Computed values

Calculations on WNbGeSi3 [Cm] with DFT (LDA) (remark: doubtful: it includes the strain energy of another functional's geometry) yield a formation energy of -0.42 eV per atom.
With LAK, we obtain for orthorhombic NbV2C [Cmcm, No. 63] (remark: doubtful: it includes the strain energy of another functional's geometry) a formation energy of -0.41 eV per atom.
With SOGGA11, we obtain for tetragonal ScTiCu4Al2 [P4/mmm, No. 123] a formation energy of -0.35 eV per atom.
Calculations on trigonal Na2Mg2Si2O7 [P-31m, No. 162] with DFT-PBEsol yield a formation energy of -2.63 eV per atom.
With DFT-PBEsol, we obtain for rhombohedral GdZnAsO [R-3m, No. 166] a formation energy of -1.84 eV per atom.
Calculations on tetragonal MgAg2Cu [I4/mmm, No. 139] with vdW-DF3-opt1 yield a formation energy of -0.10 eV per atom.
Calculations on CsMgZnBO3Br2 [R3] with DFT-r2SCAN yield a formation energy of -2.24 eV per atom.
Calculations on cubic InNbF6 [Fm-3m, No. 225] with DFT-r2SCAN yield a formation energy of -3.01 eV per atom.
Calculations on tetragonal BaAgGa3 [I4mm, No. 107] with BLYP yield a formation energy of -0.39 eV per atom.
Calculations on rhombohedral Ti2SbS [R3m, No. 160] with DFT-r2SCAN yield a formation energy of -1.01 eV per atom.
With PET-MAD-S 1.6 (machine-learned potential), we obtain for trigonal CsGaPH [P3m1, No. 156] a formation energy of -0.45 eV per atom.
With LAK, we obtain for orthorhombic SnSi5 [Imm2, No. 44] (remark: doubtful: it includes the strain energy of another functional's geometry) a formation energy of 0.10 eV per atom.
Calculations on monoclinic Sr2GeS4 [P2_1/m, No. 11] with PET-MAD-S 1.6 (machine-learned potential) yield a formation energy of -1.68 eV per atom.
Calculations on rhombohedral ordered Sc0.5Al0.5YN2 [R-3m, No. 166] with OFR2 yield a formation energy of -1.74 eV per atom.
With MS-PBEl, we obtain for tetragonal LuScTi4Co6 [I4/mmm, No. 139] (remark: doubtful: it includes the strain energy of another functional's geometry) a formation energy of -0.47 eV per atom.
With DFT-PBEsol, we obtain for tetragonal Pt2AuCu [P4/mmm, No. 123] a formation energy of -0.02 eV per atom.